DFT results

An In atom (bonded to 5 O; 2.50 Å from the defect) at an O vacancy holding two H (charge 0; as two H on metals; the missing O was bonded to 3 In; nearest metals In at 1.8 Å, In at 2.3 Å, In at 2.4 Å, In at 3.1 Å and In at 3.3 Å) in amorphous In-Zn-O with In:Zn = 5:1 was studied in LAK on r2SCAN geometries (remark: such values missed their lab check, which had only other elements; a learned potential made the glass), where its nuclear quadrupole interaction constant C_Q(¹¹⁵In) equals -169 MHz.
An In atom (with a share of the trapped electrons; neighbours O at 2.07, 2.21, 2.21, 2.38 and 2.42 Å; nearest metal Ga at 2.86 Å; 1.81 Å from the defect) at an O vacancy with one H 3.7 Å away (charge -1; as H on metal; the missing O was bonded to 4 In; the metals nearest to the vacant site are Ga at 1.7 Å, In at 1.7 Å, In at 1.8 Å, In at 3.2 Å and Zn at 3.6 Å) in amorphous multicomponent oxide with In, Ga and Zn cations in a mole ratio of 4:1:1 was studied in LAK on r2SCAN geometries (remark: such values missed their lab check, which had only other elements; a learned potential made the glass; it may ionize in a larger cell; metals trap two of the electrons, and in HSE06 such forms are almost never as stable as charge +1; the sign means little, as η is near 1), where its nuclear quadrupole interaction constant C_Q(¹¹⁵In) equals -129 MHz and its EFG asymmetry parameter η equals 0.87.
Within DFT-r2SCAN, an In atom (bonded to 5 O; 3.16 Å from the defect) at an O vacancy holding two H (charge +2; as one H on metal and a hydroxyl; the missing O was bonded to 4 In; nearest metals In at 2.1 Å, In at 2.1 Å, In at 2.4 Å, In at 2.6 Å and In at 3.5 Å) in In2O3 in the amorphous phase (remark: such values missed their lab check, which had only other elements; a learned potential made the glass; the sign means little, as η is near 1) is found to have a nuclear quadrupole interaction constant C_Q(¹¹⁵In) of -188 MHz and an EFG asymmetry parameter η of 0.90.
Within LAK on r2SCAN geometries, an In atom (bonded to 5 O at 2.02 to 2.24 Å) in amorphous multicomponent oxide with In, Ga and Zn cations in a mole ratio of 3:1:1 (defect-free, quenched sample 7) (remark: such values missed their lab check, which had only other elements; a learned potential made the glass) is found to have a nuclear quadrupole interaction constant C_Q(¹¹⁵In) of -342 MHz.
An In atom (bonded to 6 O and 1 H; to 6 O without the defect; 2.37 Å from the defect) at interstitial H (charge -1; as H on metal; nearest metals Ga at 1.6 Å, In at 2.4 Å, In at 3.1 Å, In at 3.3 Å and Ga at 3.6 Å) in amorphous In-Ga-O with In:Ga = 3:1 was studied in DFT-r2SCAN (remark: such values missed their lab check, which had only other elements; a learned potential made the glass; usually not the lowest form at this charge; includes a lasting rearrangement of the glass), where its nuclear quadrupole interaction constant C_Q(¹¹⁵In) equals -282 MHz and its EFG asymmetry parameter η equals 0.35.
Within LAK on r2SCAN geometries, an In atom (bonded to 5 O; to 6 O without the defect; 2.66 Å from the defect) at an O vacancy with one H 2.1 Å away (charge -1; as H on metal; the missing O was bonded to 2 In and 2 Zn; the metals nearest to the vacant site are In at 1.4 Å, Zn at 2.2 Å, Zn at 2.6 Å, Zn at 2.7 Å and In at 2.7 Å) in amorphous multicomponent oxide with In, Ga and Zn cations in a mole ratio of 5:1:6 (remark: such values missed their lab check, which had only other elements; a learned potential made the glass; the structure isn't a minimum in HSE06; it may ionize in a larger cell; metals trap two of the electrons, and in HSE06 such forms are almost never as stable as charge +1; the sign means little, as η is near 1) is found to have a nuclear quadrupole interaction constant C_Q(¹¹⁵In) of -210 MHz.
Within HSE06 on r2SCAN geometries, an In atom (bonded to 5 O; 3.50 Å from the defect) at interstitial H (charge -1; as a hydroxyl; nearest metals Ga at 2.5 Å, In at 2.7 Å, In at 2.8 Å, In at 3.0 Å and In at 3.1 Å) in amorphous In-Ga-O with In:Ga = 2:1 (remark: such values missed their lab check, which had only other elements; a learned potential made the glass; it may ionize in a larger cell; metals trap two of the electrons, and in HSE06 such forms are almost never as stable as charge +1; includes a lasting rearrangement of the glass) is found to have a nuclear quadrupole interaction constant C_Q(¹¹⁵In) of -258 MHz.
Within LAK on r2SCAN geometries, an In atom (bonded to 5 O; 3.71 Å from the defect) at an O vacancy (charge +2; the missing O was bonded to 1 In and 2 Ga; nearest metals Ga at 1.8 Å, In at 1.9 Å, Ga at 2.9 Å, Ga at 3.2 Å and In at 3.7 Å) in amorphous In-Ga-O with In:Ga = 1:1 (remark: such values missed their lab check, which had only other elements; a learned potential made the glass) is found to have a nuclear quadrupole interaction constant C_Q(¹¹⁵In) of 158 MHz.
An In atom (bonded to 5 O at 2.10 to 2.17 Å) in amorphous In-Ga-Zn oxide (In:Ga:Zn = 3:2:1) (defect-free, quenched sample 4) was studied in r2SCAN with semicore states (remark: such values missed their lab check, which had only other elements; a learned potential made the glass), where its nuclear quadrupole interaction constant C_Q(¹¹⁵In) equals 276 MHz.
An In atom (bonded to 5 O; 3.85 Å from the defect) at an O vacancy (charge 0; the missing O was bonded to 2 In and 2 Zn; nearest metals In at 1.4 Å, Zn at 1.7 Å, In at 2.6 Å, Zn at 2.7 Å and Zn at 3.0 Å) in amorphous In-Zn-O with In:Zn = 1:1 was studied in LAK on r2SCAN geometries (remark: such values missed their lab check, which had only other elements; a learned potential made the glass; it may ionize in a larger cell), where its nuclear quadrupole interaction constant C_Q(¹¹⁵In) equals 320 MHz.
Within HSE06 on r2SCAN geometries, an In atom (with a share of the trapped electrons; neighbours O at 2.11, 2.16, 2.24 and 2.26 Å; nearest metal In at 2.98 Å; 3.97 Å from the defect) at interstitial H (charge -1; as a hydroxyl; nearest metals Zn at 2.7 Å, In at 2.7 Å, Zn at 2.8 Å, Zn at 3.1 Å and Zn at 3.1 Å) in amorphous In-Zn oxide (In:Zn = 1:2) (remark: such values missed their lab check, which had only other elements; a learned potential made the glass; it may ionize in a larger cell; metals trap two of the electrons, and in HSE06 such forms are almost never as stable as charge +1; includes a lasting rearrangement of the glass) is found to have a nuclear quadrupole interaction constant C_Q(¹¹⁵In) of 293 MHz and an EFG asymmetry parameter η of 0.49.
Within HSE06 on r2SCAN geometries, an In atom (bonded to 4 O and 1 H; to 4 O without the defect; 1.95 Å from the defect) at an O vacancy holding one H (charge -1; as H on metal; the missing O was bonded to 3 In; nearest metals In at 1.7 Å, In at 1.9 Å, In at 2.2 Å, In at 3.3 Å and In at 3.7 Å) in amorphous In-Zn-O with In:Zn = 2:1 (remark: such values missed their lab check, which had only other elements; a learned potential made the glass; it may ionize in a larger cell; metals trap two of the electrons, and in HSE06 such forms are almost never as stable as charge +1) is found to have a nuclear quadrupole interaction constant C_Q(¹¹⁵In) of -262 MHz.
Within DFT-r2SCAN, an In atom (bonded to 6 O; 2.53 Å from the defect) at an O vacancy (charge +2; the missing O was bonded to 2 In and 1 Ga; nearest metals Ga at 1.3 Å, In at 2.4 Å, In at 2.5 Å, Zn at 2.9 Å and In at 3.3 Å) in amorphous multicomponent oxide with In, Ga and Zn cations in a mole ratio of 10:1:1 (remark: such values missed their lab check, which had only other elements; a learned potential made the glass; includes a lasting rearrangement of the glass) is found to have a nuclear quadrupole interaction constant C_Q(¹¹⁵In) of 76 MHz and an EFG asymmetry parameter η of 0.84.
Within DFT-r2SCAN, an In atom (bonded to 6 O; 2.95 Å from the defect) at interstitial H (charge -1; as H on metal; nearest metals Ga at 1.6 Å, In at 2.1 Å, Ga at 2.8 Å, Ga at 2.8 Å and Ga at 2.8 Å) in amorphous In-Ga oxide (In:Ga = 1:2) (remark: such values missed their lab check, which had only other elements; a learned potential made the glass; usually not the lowest form at this charge) is found to have a nuclear quadrupole interaction constant C_Q(¹¹⁵In) of -285 MHz and an EFG asymmetry parameter η of 0.83.
An In atom (bonded to 6 O; 3.24 Å from the defect) at interstitial H (charge -1; as H on metal; nearest metals Ga at 1.5 Å, Ga at 2.5 Å, Ga at 2.7 Å, In at 2.9 Å and In at 3.2 Å) in amorphous multicomponent oxide with In, Ga and Zn cations in a mole ratio of 2:3:1 was studied in LAK on r2SCAN geometries (remark: such values missed their lab check, which had only other elements; a learned potential made the glass; usually not the lowest form at this charge; the sign means little, as η is near 1), where its nuclear quadrupole interaction constant C_Q(¹¹⁵In) equals -111 MHz.
An In atom (bonded to 5 O; 3.27 Å from the defect) at an O vacancy with one H 2.7 Å away (charge -1; as H on metal; the missing O was bonded to 1 In and 3 Zn; the metals nearest to the vacant site are In at 1.4 Å, Zn at 2.2 Å, Zn at 2.4 Å, Zn at 3.0 Å and In at 3.2 Å) in InGaZnO4 in the amorphous phase was studied in LAK on r2SCAN geometries (remark: such values missed their lab check, which had only other elements; a learned potential made the glass; metals trap two of the electrons, and in HSE06 such forms are almost never as stable as charge +1; includes a lasting rearrangement of the glass), where its nuclear quadrupole interaction constant C_Q(¹¹⁵In) equals -188 MHz.